Calculated properties

DFT (LDA) run on TaNb2S3Se3 in P3m1 (remark: doubtful: it includes the strain energy of another functional's geometry) finished: formation enthalpy = -1.02 eV per atom
DFT-r2SCAN run on Au4 Pt1 Sr1 in No. 187 finished: formation enthalpy = -0.50 eV per atom
DFT-PBEsol run on Pd1 Sn2 Y1 in No. 129 finished: formation enthalpy = -0.75 eV per atom
rVV10 run on HgSnS2 in Amm2 finished: formation enthalpy = -0.28 eV per atom
DFT-r2SCAN run on Ir1 O6 Rh1 Sr1 in No. 163 finished: formation enthalpy = -1.40 eV per atom
DFT-PBEsol run on Hf1 Sc1 Y2 Zn12 in No. 187 finished: formation enthalpy = -0.28 eV per atom
r2SCAN+rVV10 run on Hf1 In5 Ir1 in No. 123 finished: formation enthalpy = -0.22 eV per atom
DFT-r2SCAN run on Sn1 Ta1 Ti2 in No. 131 finished: formation enthalpy = -0.21 eV per atom
DFT-PBEsol run on Zn2HgSe2Te in Cm finished: formation enthalpy = -0.43 eV per atom
r2SCAN+rVV10 run on Al8 Cu2 Ni2 Ru1 W3 in No. 69 finished: formation enthalpy = -0.22 eV per atom
SevenNet-l3i5 (machine-learned potential) run on Ag1 Br1 Mg2 O6 in No. 146 finished: formation enthalpy = -0.83 eV per atom
rVV10 run on C4H8N12S6 in No. 14 finished: formation enthalpy = 0.19 eV per atom
DFT-r2SCAN run on VCrB2 in P-1 finished: formation enthalpy = -0.65 eV per atom
BLYP run on B1 Mo1 Nb1 in No. 63 (remark: doubtful: it includes the strain energy of another functional's geometry) finished: formation enthalpy = -0.38 eV per atom
DFT-r2SCAN run on As3 Fr8 Pd4 Sb1 in No. 44 finished: formation enthalpy = -0.41 eV per atom
r2SCAN+D3(BJ) run on S1 Se5 Zr3 in No. 8 finished: formation enthalpy = -1.63 eV per atom
PET-OMat-S (machine-learned potential) run on Au2 Hf1 Rb2 Te4 in No. 12 finished: formation enthalpy = -0.66 eV per atom
OFR2 run on Co4 In3 Mg1 in No. 123 (remark: doubtful: it includes the strain energy of another functional's geometry) finished: formation enthalpy = 0.13 eV per atom
PBEsol+D3(BJ) run on HgCdS2 in R3m finished: formation enthalpy = -0.47 eV per atom
DFT (LDA) run on TiSnS2Te2 in P-3m1 (remark: doubtful: it relaxed to a cell whose proportions differ from the given one's by over 8%) finished: formation enthalpy = -0.65 eV per atom
DFT-HSE06 run on Al1 As3 In3 N1 in No. 156 finished: formation enthalpy = -0.14 eV per atom
PET-OMAD-S (machine-learned potential) run on Al2 As1 Ga6 P2 Sb5 in No. 8 finished: formation enthalpy = -0.18 eV per atom
rev-vdW-DF2 run on S2 Te1 in No. 194 finished: formation enthalpy = 0.18 eV per atom
WC run on Fe6 Pb1 Si1 in No. 166 finished: formation enthalpy = 0.05 eV per atom
DFT-r2SCAN run on B3 In2 N1 Sb4 in No. 160 finished: formation enthalpy = 0.49 eV per atom
SevenNet-0 (machine-learned potential) run on Al3 As4 Ga5 N4 in No. 160 finished: formation enthalpy = -0.26 eV per atom
r2SCAN-L run on Ni3 Pt2 Sn4 in No. 156 finished: formation enthalpy = -0.33 eV per atom
DFT (LDA) run on In2 O4 Pb1 in No. 227 finished: formation enthalpy = -1.75 eV per atom
DFT-HSE06 run on As2 Si1 Sn1 in No. 122 (remark: doubtful: it includes the strain energy of another functional's geometry) finished: formation enthalpy = 0.11 eV per atom
DFT-HSE06 run on Fe4 Ge2 Ir1 Pd1 in No. 115 (remark: doubtful: it relaxed to a cell whose proportions differ from the given one's by over 8%) finished: formation enthalpy = -0.23 eV per atom
PBEsol+D3 run on As2 Na5 Rb1 in No. 71 (remark: doubtful: it includes the strain energy of another functional's geometry) finished: formation enthalpy = -0.38 eV per atom
WC run on Ca2LaBiO6 in R-3 (remark: doubtful: it includes the strain energy of another functional's geometry) finished: formation enthalpy = -2.43 eV per atom